DFT results

HSE06 run on PbCdSn2Se4 (space group P2/m, No. 10), uniaxial [100] strain of +0.75% finished: cell volume per atom = 27 A^3/atom
r2SCAN run on SrMgCu2Ge2 (space group P-3m1, No. 164) finished: ρ × λ parallel to the c axis = 17.95 10⁻¹⁶ Ω m²
PBEsol run on AgCu2 (space group Immm, No. 71) finished: N(E) within ~0.2 eV of E_F = 0.276 states/eV per atom, average Fermi velocity = 10.59 10⁵ m/s, free-carrier plasma energy averaged over all directions = 8.614 eV, product of resistivity and electron mean free path, averaged over directions = 7.538 10⁻¹⁶ Ω m²
PBEsol run on Li2InAlSe4 (space group I-4, No. 82) (remark: without LO-TO splitting) finished: top zone-centre optical mode = 361 cm^-1
PBEsol run on BaAg2Al3 (space group P6/mmm, No. 191) finished: E_form = -0.3 eV per atom
MACE-MPA-0 (machine-learned potential) run on Sr4AuGa (space group P4/mmm, No. 123) finished: cell volume per atom = 37 A^3/atom
r2SCAN run on Al5P3NSb (space group R3m, No. 160) finished: cell volume per atom = 20 A^3/atom
r²SCAN+D3(BJ) run on La4Sb2S3 (space group P-3m1) (remark: without LO-TO splitting) finished: top zone-centre optical mode = 229 cm^-1